Q: What does DFT (r2SCAN) give for substitutional Ru on the Ni sublattice at the Σ5 (310)/[001] STGB in fluorite NiSi$_{2}$ (solute on the Ni site 1.9 Å away from the interface plane, boundary area of 0.92 nm² per solute atom) (remark: not checked against measurements)?
A: The segregation energy from a substitutional site in bulk NiSi2 (negative if bound) is 0.06 eV.